Calculated properties

| Compound | Symmetry | System | Functional | Result |
|---|---|---|---|---|
| Sc<sub>3</sub>GeN<sub>2</sub> | P6<sub>3</sub>/mmc, #194 | oxygen incorporated on the nitrogen sublattice (O<sub>N</sub>), 1 in 12 | HSE06 | electronic DOS in a window of about ±0.4 eV centered on the Fermi energy 0.181 states/eV per atom |
| La<sub>5</sub>Ga<sub>2</sub>Sn | I4/mcm, #140 | neutral tin antisite on the gallium site (Sn<sub>Ga</sub>), 32-atom cell, from the pure elements | r2SCAN | formation enthalpy -0.6 eV |